Calculated properties

## amorphous InZnO_x (In/Zn = 1/1), In atom (neighbours O at 2.09, 2.12, 2.16, 2.22 and 2.58 Å; nearest metal Zn at 3.00 Å; 2.09 Å from the defect) with the most spin in its sphere at an O vacancy (charge +1; the missing O was bonded to 3 In and 1 Zn; nearest metals Zn at 1.8 Å, In at 2.1 Å, In at 2.1 Å, In at 2.9 Å and In at 3.1 Å)
LAK on r2SCAN geometries results
remark: not checked against measurements; a learned potential made the glass; it may ionize in a larger cell; the isotropic part lacks core polarization; this form is never the stable one in HSE06
¹¹⁵In isotropic hyperfine coupling constant: 1429 MHz
principal ¹¹⁵In hyperfine coupling constant of least magnitude: 1374 MHz
principal ¹¹⁵In hyperfine coupling constant of intermediate magnitude: 1379 MHz
¹¹⁵In hyperfine interaction along the principal axis of strongest coupling: 1535 MHz

## In-Ga-Zn oxide (amorphous, 1:4:1 metal atomic ratio), In atom (neighbours O at 2.07, 2.11, 2.16, 2.25 and 2.37 Å; nearest metal Zn at 3.15 Å; 6.42 Å from the defect) at an O vacancy holding one H (charge 0; as H on metal; the missing O was bonded to 3 Ga; nearest metals Ga at 1.8 Å, Ga at 2.0 Å, Ga at 2.3 Å, In at 2.9 Å and Zn at 3.1 Å)
LAK on r2SCAN geometries results
remark: not checked against measurements; a learned potential made the glass; the structure isn't a minimum in HSE06; the isotropic part lacks core polarization; this form is never the stable one in HSE06
¹¹⁵In isotropic hyperfine coupling constant: 39.2 MHz
principal ¹¹⁵In hyperfine coupling constant of least magnitude: 37.8 MHz
principal ¹¹⁵In hyperfine coupling constant of intermediate magnitude: 37.9 MHz
¹¹⁵In hyperfine interaction along the principal axis of strongest coupling: 41.9 MHz

## glassy InGaZnO4, In atom (neighbours O at 2.05, 2.07, 2.13, 2.15 and 2.20 Å; nearest metal Zn at 3.03 Å; 4.75 Å from the defect) at an O vacancy (charge +1; the missing O was bonded to 2 In and 2 Zn; nearest metals In at 2.1 Å, Zn at 2.4 Å, In at 2.4 Å, Zn at 2.8 Å and Zn at 3.8 Å)
LAK on r2SCAN geometries results
remark: not checked against measurements; a learned potential made the glass; it may ionize in a larger cell; the isotropic part lacks core polarization; this form is never the stable one in HSE06
¹¹⁵In isotropic hyperfine coupling constant: 178 MHz
principal ¹¹⁵In hyperfine coupling constant of least magnitude: 176 MHz
principal ¹¹⁵In hyperfine coupling constant of intermediate magnitude: 177 MHz
¹¹⁵In hyperfine interaction along the principal axis of strongest coupling: 181 MHz

## amorphous In-Ga-Zn oxide (In:Ga:Zn = 10:1:1), In atom (neighbours O at 1.97, 2.09, 2.10, 2.23 and 2.33 Å; nearest metal In at 3.13 Å; 2.97 Å from the defect) at interstitial H (charge 0; as H on metal; nearest metals Zn at 1.8 Å, In at 2.4 Å, Ga at 2.7 Å, In at 3.0 Å and Ga at 3.1 Å)
LAK on r2SCAN geometries results
remark: a learned potential made the glass; the isotropic part lacks core polarization; this form is never the stable one in HSE06
¹¹⁵In isotropic hyperfine coupling constant: -26.5 MHz
principal ¹¹⁵In hyperfine coupling constant of least magnitude: -25.1 MHz
principal ¹¹⁵In hyperfine coupling constant of intermediate magnitude: -26.0 MHz
¹¹⁵In hyperfine interaction along the principal axis of strongest coupling: -28.2 MHz

## In-Ga-Zn oxide (amorphous, 3:1:2 metal atomic ratio), In atom (neighbours O at 2.00, 2.08, 2.23, 2.24 and 2.25 Å; nearest metal Zn at 3.13 Å; 2.74 Å from the defect) at interstitial H (charge 0; as H on metal; nearest metals Zn at 1.7 Å, Zn at 1.9 Å, In at 2.7 Å, Ga at 3.1 Å and In at 3.3 Å)
HSE06 on r2SCAN geometries results
remark: a learned potential made the glass; the structure isn't a minimum in HSE06; this method's Ga and In couplings were 30 to 70% too small in two measured radicals; the isotropic part lacks core polarization; this form is never the stable one in HSE06
¹¹⁵In isotropic hyperfine coupling constant: -47.6 MHz
principal ¹¹⁵In hyperfine coupling constant of least magnitude: -46.3 MHz
principal ¹¹⁵In hyperfine coupling constant of intermediate magnitude: -47.3 MHz
¹¹⁵In hyperfine interaction along the principal axis of strongest coupling: -49.1 MHz

## In-Ga-Zn oxide (amorphous, 1:1:4 metal atomic ratio), In atom (neighbours O at 2.12, 2.15, 2.18 and 2.22 Å; nearest metal Zn at 3.06 Å; 1.7 Å from the defect) with the most spin in its sphere at an O vacancy (charge +1; the missing O was bonded to 2 In and 2 Zn; nearest metals In at 1.7 Å, Zn at 2.0 Å, Zn at 2.3 Å, Ga at 3.0 Å and In at 3.1 Å)
r²SCAN results
remark: not checked against measurements; a learned potential made the glass; this method's Ga and In couplings were 30 to 70% too small in two measured radicals; the isotropic part lacks core polarization; this form is never the stable one in HSE06
¹¹⁵In isotropic hyperfine coupling constant: 2330 MHz
principal ¹¹⁵In hyperfine coupling constant of least magnitude: 2255 MHz
principal ¹¹⁵In hyperfine coupling constant of intermediate magnitude: 2260 MHz
¹¹⁵In hyperfine interaction along the principal axis of strongest coupling: 2476 MHz

## amorphous InGaO_x (In/Ga = 1/2), In atom (neighbours O at 1.99, 2.04 and 2.10 Å; nearest metal Ga at 2.82 Å; 2.17 Å from the defect) with the most spin in its sphere at an O vacancy (charge +1; the missing O was bonded to 1 In and 2 Ga; nearest metals Ga at 1.5 Å, Ga at 2.1 Å, In at 2.2 Å, Ga at 3.4 Å and Ga at 3.4 Å)
HSE06 on r2SCAN geometries results
remark: not checked against measurements; a learned potential made the glass; this method's Ga and In couplings were 30 to 70% too small in two measured radicals; the isotropic part lacks core polarization; this form is never the stable one in HSE06
¹¹⁵In isotropic hyperfine coupling constant: 1784 MHz
principal ¹¹⁵In hyperfine coupling constant of least magnitude: 1679 MHz
principal ¹¹⁵In hyperfine coupling constant of intermediate magnitude: 1681 MHz
¹¹⁵In hyperfine interaction along the principal axis of strongest coupling: 1993 MHz

## glassy In2O3, In atom (neighbours O at 2.07, 2.11, 2.12 and 2.27 Å; nearest metal In at 3.04 Å; 2.11 Å from the defect) at an O vacancy (charge +1; the missing O was bonded to 3 In; nearest metals In at 2.0 Å, In at 2.1 Å, In at 2.5 Å, In at 3.4 Å and In at 3.7 Å)
r²SCAN results
remark: not checked against measurements; a learned potential made the glass; this method's Ga and In couplings were 30 to 70% too small in two measured radicals; the isotropic part lacks core polarization; this form is never the stable one in HSE06
¹¹⁵In isotropic hyperfine coupling constant: 1096 MHz
principal ¹¹⁵In hyperfine coupling constant of least magnitude: 1035 MHz
principal ¹¹⁵In hyperfine coupling constant of intermediate magnitude: 1037 MHz
¹¹⁵In hyperfine interaction along the principal axis of strongest coupling: 1216 MHz

## amorphous In-Ga-Zn oxide (In:Ga:Zn = 2:1:2), In atom (neighbours O at 2.10, 2.12, 2.12, 2.23, 2.28 and 2.46 Å; nearest metal Ga at 2.93 Å; 5.3 Å from the defect) at an O vacancy (charge +1; the missing O was bonded to 2 In and 1 Ga; nearest metals In at 1.7 Å, In at 2.1 Å, Ga at 2.1 Å, Ga at 3.2 Å and Zn at 3.4 Å)
r²SCAN results
remark: not checked against measurements; a learned potential made the glass; it may ionize in a larger cell; this method's Ga and In couplings were 30 to 70% too small in two measured radicals; the isotropic part lacks core polarization; this form is never the stable one in HSE06
¹¹⁵In isotropic hyperfine coupling constant: 94.0 MHz
principal ¹¹⁵In hyperfine coupling constant of least magnitude: 91.6 MHz
principal ¹¹⁵In hyperfine coupling constant of intermediate magnitude: 91.8 MHz
¹¹⁵In hyperfine interaction along the principal axis of strongest coupling: 98.4 MHz

## In-Ga-Zn oxide (amorphous, 1:1:2 metal atomic ratio), In atom (neighbours O at 2.05, 2.11, 2.15 and 2.17 Å; nearest metal Ga at 3.38 Å; 2.2 Å from the defect) at an O vacancy (charge +1; the missing O was bonded to 2 In and 1 Ga; nearest metals Ga at 1.8 Å, In at 2.2 Å, In at 2.2 Å, Ga at 3.3 Å and Ga at 3.5 Å)
HSE06 on r2SCAN geometries results
remark: not checked against measurements; a learned potential made the glass; it may ionize in a larger cell; this method's Ga and In couplings were 30 to 70% too small in two measured radicals; the isotropic part lacks core polarization; this form is never the stable one in HSE06
¹¹⁵In isotropic hyperfine coupling constant: 485 MHz
principal ¹¹⁵In hyperfine coupling constant of least magnitude: 477 MHz
principal ¹¹⁵In hyperfine coupling constant of intermediate magnitude: 480 MHz
¹¹⁵In hyperfine interaction along the principal axis of strongest coupling: 498 MHz

## In-Ga-Zn oxide (amorphous, 2:1:3 metal atomic ratio), In atom (neighbours O at 2.10, 2.15, 2.16, 2.24, 2.25 and 2.61 Å; nearest metal Zn at 3.07 Å; 4.89 Å from the defect) at an O vacancy (charge +1; the missing O was bonded to 1 In and 2 Zn; nearest metals In at 1.4 Å, Zn at 2.5 Å, Zn at 2.8 Å, In at 3.0 Å and Zn at 3.2 Å)
r²SCAN results
remark: not checked against measurements; a learned potential made the glass; this method's Ga and In couplings were 30 to 70% too small in two measured radicals; the isotropic part lacks core polarization; this form is never the stable one in HSE06
¹¹⁵In isotropic hyperfine coupling constant: 50.3 MHz
principal ¹¹⁵In hyperfine coupling constant of least magnitude: 49.3 MHz
principal ¹¹⁵In hyperfine coupling constant of intermediate magnitude: 49.5 MHz
¹¹⁵In hyperfine interaction along the principal axis of strongest coupling: 52.0 MHz

## In-Ga-Zn oxide (amorphous, 2:3:1 metal atomic ratio), In atom (neighbours O at 2.13, 2.16, 2.16 and 2.25 Å; nearest metal In at 3.29 Å; 2.28 Å from the defect) with the most spin in its sphere at an O vacancy (charge +1; the missing O was bonded to 2 In and 1 Ga; nearest metals In at 2.3 Å, In at 2.4 Å, Ga at 2.9 Å, In at 3.0 Å and Zn at 3.4 Å)
LAK on r2SCAN geometries results
remark: not checked against measurements; a learned potential made the glass; it may ionize in a larger cell; the isotropic part lacks core polarization; this form is never the stable one in HSE06
¹¹⁵In isotropic hyperfine coupling constant: 6049 MHz
principal ¹¹⁵In hyperfine coupling constant of least magnitude: 5981 MHz
principal ¹¹⁵In hyperfine coupling constant of intermediate magnitude: 5993 MHz
¹¹⁵In hyperfine interaction along the principal axis of strongest coupling: 6172 MHz

## In-Ga-Zn oxide (amorphous, 3:1:1 metal atomic ratio), In atom (neighbours O at 2.07, 2.07, 2.16, 2.19 and 2.37 Å; nearest metal In at 3.31 Å; 2.62 Å from the defect) at an O vacancy (charge +1; the missing O was bonded to 4 In; nearest metals In at 2.1 Å, In at 2.2 Å, In at 2.6 Å, In at 2.6 Å and In at 3.7 Å)
LAK on r2SCAN geometries results
remark: not checked against measurements; a learned potential made the glass; it may ionize in a larger cell; the isotropic part lacks core polarization; this form is never the stable one in HSE06
¹¹⁵In isotropic hyperfine coupling constant: 103 MHz
principal ¹¹⁵In hyperfine coupling constant of least magnitude: 100 MHz
principal ¹¹⁵In hyperfine coupling constant of intermediate magnitude: 102 MHz
¹¹⁵In hyperfine interaction along the principal axis of strongest coupling: 107 MHz

## amorphous InGaO_x (In/Ga = 3/1), In atom (neighbours O at 2.02, 2.03, 2.04 and 2.06 Å; nearest metal Ga at 3.42 Å; 2.32 Å from the defect) at an O vacancy (charge +1; the missing O was bonded to 2 In and 1 Ga; nearest metals Ga at 2.0 Å, In at 2.3 Å, In at 2.4 Å, Ga at 2.9 Å and In at 3.5 Å)
HSE06 on r2SCAN geometries results
remark: not checked against measurements; a learned potential made the glass; it may ionize in a larger cell; this method's Ga and In couplings were 30 to 70% too small in two measured radicals; the isotropic part lacks core polarization; this form is never the stable one in HSE06
¹¹⁵In isotropic hyperfine coupling constant: 215 MHz
principal ¹¹⁵In hyperfine coupling constant of least magnitude: 207 MHz
principal ¹¹⁵In hyperfine coupling constant of intermediate magnitude: 208 MHz
¹¹⁵In hyperfine interaction along the principal axis of strongest coupling: 231 MHz

## In-Ga-Zn oxide (amorphous, 4:1:1 metal atomic ratio), In atom (neighbours O at 2.10, 2.11, 2.11, 2.20 and 2.35 Å; nearest metal In at 3.08 Å; 2.36 Å from the defect) at an O vacancy (charge +1; the missing O was bonded to 1 In, 1 Ga and 2 Zn; nearest metals Ga at 1.7 Å, Zn at 2.3 Å, In at 2.4 Å, Zn at 2.5 Å and Zn at 3.3 Å)
LAK on r2SCAN geometries results
remark: not checked against measurements; a learned potential made the glass; it may ionize in a larger cell; the isotropic part lacks core polarization; this form is never the stable one in HSE06
¹¹⁵In isotropic hyperfine coupling constant: 339 MHz
principal ¹¹⁵In hyperfine coupling constant of least magnitude: 313 MHz
principal ¹¹⁵In hyperfine coupling constant of intermediate magnitude: 315 MHz
¹¹⁵In hyperfine interaction along the principal axis of strongest coupling: 390 MHz

## In-Ga-Zn oxide (amorphous, 1:2:1 metal atomic ratio), In atom (neighbours O at 2.09, 2.13, 2.15, 2.21, 2.28 and 2.41 Å; nearest metal Ga at 3.15 Å; 5.06 Å from the defect) at an O vacancy (charge +1; the missing O was bonded to 2 Ga and 1 Zn; nearest metals Ga at 1.7 Å, Zn at 2.0 Å, Ga at 2.6 Å, Zn at 3.4 Å and Ga at 3.5 Å)
HSE06 on r2SCAN geometries results
remark: not checked against measurements; a learned potential made the glass; this method's Ga and In couplings were 30 to 70% too small in two measured radicals; the isotropic part lacks core polarization; this form is never the stable one in HSE06
¹¹⁵In isotropic hyperfine coupling constant: 38.9 MHz
principal ¹¹⁵In hyperfine coupling constant of least magnitude: 37.0 MHz
principal ¹¹⁵In hyperfine coupling constant of intermediate magnitude: 37.2 MHz
¹¹⁵In hyperfine interaction along the principal axis of strongest coupling: 42.5 MHz

## In-Ga-Zn oxide (amorphous, 5:1:3 metal atomic ratio), In atom (neighbours O at 2.14, 2.14, 2.15 and 2.16 Å; nearest metal In at 3.15 Å; 1.99 Å from the defect) with the most spin in its sphere at an O vacancy (charge +1; the missing O was bonded to 4 In; nearest metals In at 2.0 Å, In at 2.3 Å, In at 2.4 Å, In at 2.6 Å and In at 3.7 Å)
r²SCAN results
remark: not checked against measurements; a learned potential made the glass; it may ionize in a larger cell; this method's Ga and In couplings were 30 to 70% too small in two measured radicals; the isotropic part lacks core polarization; this form is never the stable one in HSE06
¹¹⁵In isotropic hyperfine coupling constant: 3403 MHz
principal ¹¹⁵In hyperfine coupling constant of least magnitude: 3311 MHz
principal ¹¹⁵In hyperfine coupling constant of intermediate magnitude: 3312 MHz
¹¹⁵In hyperfine interaction along the principal axis of strongest coupling: 3587 MHz

## amorphous In-Zn oxide (In:Zn = 5:1), In atom (neighbours O at 2.08, 2.16, 2.18, 2.19 and 2.33 Å; nearest metal Zn at 3.12 Å; 2.14 Å from the defect) at an O vacancy (charge +1; the missing O was bonded to 3 In; nearest metals In at 1.9 Å, In at 2.0 Å, In at 2.1 Å, In at 3.5 Å and In at 3.8 Å)
HSE06 on r2SCAN geometries results
remark: not checked against measurements; a learned potential made the glass; it may ionize in a larger cell; this method's Ga and In couplings were 30 to 70% too small in two measured radicals; the isotropic part lacks core polarization; this form is never the stable one in HSE06
¹¹⁵In isotropic hyperfine coupling constant: 595 MHz
principal ¹¹⁵In hyperfine coupling constant of least magnitude: 577 MHz
principal ¹¹⁵In hyperfine coupling constant of intermediate magnitude: 578 MHz
¹¹⁵In hyperfine interaction along the principal axis of strongest coupling: 631 MHz

## amorphous InGaO_x (In/Ga = 1/5), In atom (neighbours O at 2.08, 2.10, 2.27 and 2.46 Å; H at 2.19 Å; nearest metal Ga at 2.67 Å; 1.89 Å from the defect) at an O vacancy holding one H (charge 0; as H on metal; the missing O was bonded to 1 In and 2 Ga; nearest metals In at 1.9 Å, Ga at 2.0 Å, Ga at 2.3 Å, Ga at 3.2 Å and Ga at 3.6 Å)
HSE06 on r2SCAN geometries results
remark: not checked against measurements; a learned potential made the glass; this method's Ga and In couplings were 30 to 70% too small in two measured radicals; the isotropic part lacks core polarization; this form is never the stable one in HSE06
¹¹⁵In isotropic hyperfine coupling constant: 2628 MHz
principal ¹¹⁵In hyperfine coupling constant of least magnitude: 2547 MHz
principal ¹¹⁵In hyperfine coupling constant of intermediate magnitude: 2550 MHz
¹¹⁵In hyperfine interaction along the principal axis of strongest coupling: 2786 MHz

## In-Ga-Zn oxide (amorphous, 2:1:1 metal atomic ratio), In atom (neighbours O at 2.14, 2.15, 2.17, 2.17 and 2.41 Å; nearest metal Ga at 3.15 Å; 2.27 Å from the defect) at an O vacancy (charge +1; the missing O was bonded to 3 In and 1 Zn; nearest metals In at 2.1 Å, Zn at 2.2 Å, In at 2.3 Å, In at 2.5 Å and Ga at 3.3 Å)
HSE06 on r2SCAN geometries results
remark: not checked against measurements; a learned potential made the glass; it may ionize in a larger cell; this method's Ga and In couplings were 30 to 70% too small in two measured radicals; the isotropic part lacks core polarization; this form is never the stable one in HSE06
¹¹⁵In isotropic hyperfine coupling constant: 1395 MHz
principal ¹¹⁵In hyperfine coupling constant of least magnitude: 1368 MHz
principal ¹¹⁵In hyperfine coupling constant of intermediate magnitude: 1370 MHz
¹¹⁵In hyperfine interaction along the principal axis of strongest coupling: 1447 MHz

## amorphous InZnO_x (In/Zn = 1/2), In atom (neighbours O at 2.03, 2.13, 2.16 and 2.54 Å; nearest metal Zn at 3.02 Å; 1.86 Å from the defect) with the most spin in its sphere at an O vacancy (charge +1; the missing O was bonded to 4 In; nearest metals In at 1.9 Å, In at 2.0 Å, In at 2.5 Å, Zn at 2.9 Å and In at 3.0 Å)
r²SCAN results
remark: not checked against measurements; a learned potential made the glass; it may ionize in a larger cell; this method's Ga and In couplings were 30 to 70% too small in two measured radicals; the isotropic part lacks core polarization; this form is never the stable one in HSE06
¹¹⁵In isotropic hyperfine coupling constant: 2586 MHz
principal ¹¹⁵In hyperfine coupling constant of least magnitude: 2523 MHz
principal ¹¹⁵In hyperfine coupling constant of intermediate magnitude: 2526 MHz
¹¹⁵In hyperfine interaction along the principal axis of strongest coupling: 2709 MHz

## In-Ga-Zn oxide (amorphous, 4:2:3 metal atomic ratio), In atom (neighbours O at 2.05, 2.10, 2.14, 2.14 and 2.29 Å; nearest metal Ga at 2.95 Å; 4.74 Å from the defect) at an O vacancy (charge +1; the missing O was bonded to 1 In, 1 Ga and 2 Zn; nearest metals Ga at 1.7 Å, Zn at 2.1 Å, Zn at 2.2 Å, In at 2.4 Å and Zn at 3.5 Å)
r²SCAN results
remark: not checked against measurements; a learned potential made the glass; this method's Ga and In couplings were 30 to 70% too small in two measured radicals; the isotropic part lacks core polarization; this form is never the stable one in HSE06
¹¹⁵In isotropic hyperfine coupling constant: 117 MHz
principal ¹¹⁵In hyperfine coupling constant of least magnitude: 114 MHz
principal ¹¹⁵In hyperfine coupling constant of intermediate magnitude: 114 MHz
¹¹⁵In hyperfine interaction along the principal axis of strongest coupling: 123 MHz

## In-Ga-Zn oxide (amorphous, 1:3:6 metal atomic ratio), In atom (neighbours O at 2.07, 2.10, 2.21, 2.21 and 2.21 Å; nearest metal Ga at 3.01 Å; 4.43 Å from the defect) at an O vacancy (charge +1; the missing O was bonded to 1 Ga and 3 Zn; nearest metals Zn at 1.7 Å, Zn at 1.7 Å, Zn at 2.5 Å, Ga at 2.8 Å and Zn at 3.1 Å)
r²SCAN results
remark: not checked against measurements; a learned potential made the glass; this method's Ga and In couplings were 30 to 70% too small in two measured radicals; the isotropic part lacks core polarization; this form is never the stable one in HSE06
¹¹⁵In isotropic hyperfine coupling constant: 33.1 MHz
principal ¹¹⁵In hyperfine coupling constant of least magnitude: 32.4 MHz
principal ¹¹⁵In hyperfine coupling constant of intermediate magnitude: 33.0 MHz
¹¹⁵In hyperfine interaction along the principal axis of strongest coupling: 33.8 MHz

## amorphous In-Ga oxide (In:Ga = 1:1), In atom (neighbours O at 2.01, 2.06, 2.09, 2.27 and 2.54 Å; nearest metal Ga at 3.30 Å; 3.92 Å from the defect) at an O vacancy holding one H (charge 0; as H on metal; the missing O was bonded to 1 In and 2 Ga; nearest metals In at 1.6 Å, Ga at 2.0 Å, Ga at 2.7 Å, Ga at 3.5 Å and In at 3.7 Å)
r²SCAN results
remark: not checked against measurements; a learned potential made the glass; this method's Ga and In couplings were 30 to 70% too small in two measured radicals; the isotropic part lacks core polarization; this form is never the stable one in HSE06
¹¹⁵In isotropic hyperfine coupling constant: 66.0 MHz
principal ¹¹⁵In hyperfine coupling constant of least magnitude: 63.9 MHz
principal ¹¹⁵In hyperfine coupling constant of intermediate magnitude: 64.2 MHz
¹¹⁵In hyperfine interaction along the principal axis of strongest coupling: 70.0 MHz